DFT results

According to r2SCAN on r2SCAN+rVV10 geometries, a Ge atom (bonded to 4 H) of intact adsorbed GeH4 on clean β-Si3N4(0001) surface (coverage 0.67 per nm²) (remark: the surface is metastable, as it has a lower form; at best metastable, as a reacted form is lower) has a Bader charge on Ge in the ground state of 1.37 e, a Bader charge of Ge with the core hole (hole charge included) of 1.33 e and an adsorbate's uptake of Bader electrons in response to core ionisation (overstates the charge transfer) of 0.35.
According to r²SCAN, germanium diffusion via vacancies in HfN [Fm-3m, cubic] (on Hf's site, paired with a vacancy of Hf) has a germanium Bader net charge in the minimum-energy state of 1.08 e, a m_Ge, lowest-energy state of 0 Bohr magnetons, a defect-induced volume change upon relaxation, lowest-energy state of -0.4 Å^3 and a shortest Ge-N distance in the lowest-energy state of 2.06 Å.
According to r2SCAN on r2SCAN+rVV10 geometries, a surface Ge atom (bonded to 3 Si, and to Si of the adsorbate; 0.5 Å below the adsorbate-free surface's top heavy atom) beside reacted SiF4 (split into F3Si (on Ge) and F (on Si)) on adsorbate-free (100) surface of Si0.5Ge0.5 with p(2×2)-ordered tilted dimers (coverage 0.82 per nm²) (remark: one random arrangement of the alloy; other products may be lower) has a Bader charge on Ge in the ground state of -0.37 e and a Bader charge of Ge with the core hole (hole charge included) of -1.17 e.
According to r²SCAN, an added Ge atom in Ti3SiC2 [P63/mmc] (having taken the site of one Si, which it pushed off) has a Bader charge on Ge of -0.99 e, an atomic magnetic moment of germanium of 0 Bohr magnetons, a V_rel of 10.9 Å^3, a minimum Ge-Ti distance of 2.69 Å and a minimum Ge-Si distance of 3.00 Å.
According to r²SCAN, an extra Ge atom in organosilicate glass (SiCOH) with one methyl group to three Si (charge 0, mean over cells) (remark: the glass is a bond-switching model) has a Bader net charge q_B of Ge at the top of the migration barrier of 0.29 e, a transition-state total magnetic moment for migration of 0.0 Bohr magnetons, a distance from Ge to its nearest atom at the transition state of migration of 1.71 Å and a strain energy of the amorphous host at the migration saddle point of 1.13 eV.